[LDA] cubic calcium zirconate (space group Pm-3m, cubic): calculated minimum direct energy gap = 3.525 eV
[PET-OMat-S (machine-learned potential)] hafnium titanium vanadium nitride (HfTiVN3) (space group P3m1, trigonal), (10-10) biaxial strain, ε = +0.8%: strain energy = 1.744 meV per atom, mean in-plane stress (negative in compression) = 3.435 GPa
[r²SCAN] In6Se5S, sheet: calculated band gap = 1.98 eV
[HSE06@PBE] B2NP (space group R3m), +3% biaxial strain in the (0001) plane: calculated band gap = 1.56 eV
[PET-OMAD-S (machine-learned potential)] ordered Zr0.5Ti0.5O2 (space group Cmmm, orthorhombic), (100) biaxial strain, ε = -1.6%: minimum optical phonon frequency ω_min at the Γ point (imaginary modes negative) = -35.17 1/cm
[r²SCAN] ordered Ta0.5Nb0.5Te2 (space group P-6m2, hexagonal), (0001) biaxial strain, ε = +2%: electronic density of states near the Fermi level (within about 0.2 eV) = 0.947 states/eV per atom
[r²SCAN] Ti2Sn2WSe10, sheet: workfunction = 5.57 eV
[PET-OMat-S (machine-learned potential)] Mg2CoAg intermetallic (space group P4/mmm, tetragonal): K_0 = 75 GPa